## LiZnVO4 (space group Imma)
DFT (r2SCAN) results
cell volume per atom: 10.0 A^3/atom

## CoCrF6 (space group P21/c, monoclinic), transition: Néel
r2SCAN+U fit to orders results
Curie–Weiss temperature ΘCW from exchange parameters fitted to magnetic orderings: -364 K
spin-wave bandwidth (total-energy mapping method): 62 meV
spin-wave velocity (total-energy mapping): 11.7 km/s